Q: What does r2SCAN+rVV10 give for the reaction B-N + H2 → B-H + H-N of one molecule with one B-N bond in amorphous SiBCN with 8 at.% H (Si28B24N54C8H10 model) (at one 1.4 Å bond picked as typical, with the attacked B bonded to 2 N and 1 C, and the leaving N to 1 H, 1 B and 1 Si at angles of 120° and 123° to the bond, in the product) (remark: the glass is a bond-switching model; the attacked bond doesn't fully break)?
A: The leaving-group distance d(B–N_lg) at the attacked B is 1.56 Å, the d(B–H) between the attacked atom and the attacking atom from the molecule is 1.24 Å, the H(attacking)–H(transferred) distance is 2.29 Å and the N···H distance (leaving atom to transferred atom) is 1.03 Å.

Q: What does r2SCAN+rVV10 give for the reaction B-N + H2 → B-H + H-N of one molecule with one B-N bond in sp²-hybridized amorphous BN (single representative site, originally r(B–N) = 1.45 Å, 3 N on the target B, 3 B on the leaving N, angles to the bond 116°/130°, molecule alongside prior to reaction) (remark: the glass is a bond-switching model)?
A: The leaving-group distance d(B–N_lg) at the attacked B is 1.47 Å, the d(B–H) between the attacked atom and the attacking atom from the molecule is 1.76 Å, the H(attacking)–H(transferred) distance is 0.75 Å and the N···H distance (leaving atom to transferred atom) is 2.20 Å.